Simulation summary

Formula & Space group & Theory & Remark & Result \\
\hline
I$\bar{4}$3d Sc$_4$C$_3$(100) covered by Pm$\bar{3}$m LuMg(100), coincidence cell 2 & - & r2SCAN+rVV10 with HSE06 band edges & this method failed a lab check: a barrier's change between two metals on one substrate & n-SBH 0.359 eV; p-SBH 0.610 eV \\
P6$_3$/mmc GaSe(0001) deposited on I4/mmm Bi$_2$O$_2$Se(101) & - & r2SCAN+rVV10 & - & work per unit area to separate the interface into two free surfaces 0.266 J/m^2; shortest nearest-neighbor distance across the interface 3.36 Å; interface dipole (ID) 0.00652 eV \\
In(101) bonded to zircon-structured ZrSiO$_4$(100) & - & r2SCAN+rVV10 with HSE06 band edges & - & n-SBH 1.67 eV \\
P6$_3$/mmc SrAgP(0001) deposited on R$\bar{3}$ ZnGeO$_3$(0001) & - & r2SCAN+rVV10 & - & work per unit area to separate the interface into two free surfaces 1.28 J/m^2; shortest nearest-neighbor distance across the interface 2.35 Å; interface dipole (ID) -0.888 eV \\
Fm$\bar{3}$m La(110) deposited on Pnma LaYO$_3$(100) & - & r2SCAN+rVV10 & - & shortest nearest-neighbor distance across the interface 2.29 Å; interface dipole (ID) 0.947 eV \\
F$\bar{4}$3m SiC(110) with a F$\bar{4}$3m YNiSb(110) overlayer & - & r2SCAN+rVV10 with HSE06 band edges & - & VBO (YNiSb − SiC) 1.46 eV; CBO (YNiSb − SiC) -0.364 eV \\
amorphous Mg1O0.86N0.1 on GaN & - & dielectric-dependent PBE0 & a learned potential made the glass & calculated insulator bandgap E$_g$ 4.18 eV \\
Mo3 Ti1 (110) surface & Immm, orthorhombic & r²SCAN & - & surface formation energy 3.0 J/m^2 \\